## oxygen vacancy with 2 incorporated hydrogen atoms near the interface of amorphous La$_2$O$_3$ on amorphous SiO$_2$, depth in a-SiO$_2$ = 1.6 Å, relative to interface 1
DFT (r2SCAN) results
remark: one site in one model; one charge is only metastable; the same calculation in HSE06 missed its lab check
thermodynamic transition level ε(+1/0) relative to the valence band maximum of amorphous La$_2$O$_3$: -0.44 eV